{"formula": "dimerized Si(100) (2×1) with a single Cl chemisorbed on every dimer atom", "case": "one impact of a neutral 25 eV Kr atom, incident along the normal, aimed at a point 0.1 Å from the highest Si atom, on a line that passes 0.75 Å from Cl 1.9 Å above the top and 0.10 Å from Si at the top, slab at 0 K, at the moment of the greatest force on the projectile", "xc": "RPBE on r2SCAN geometries", "remark": "not checked against measurements; one trajectory, not a mean", "potential energy referenced to the undisturbed surface and a distant projectile [eV]": 7.98}